Simulation summary

optB88-vdW//rev-vdW-DF2 predicts that the elementary step SiH₃F* + * → SiH₂F* + H* on Mo(321) (remark: the same calculation in rev-vdW-DF2 missed its lab check; it probably has a faster way to split) has an intrinsic activation energy of the surface step, from the adsorbed reactant of 0.01 eV and an ETS − E(gas-phase reactant) of -2.12 eV.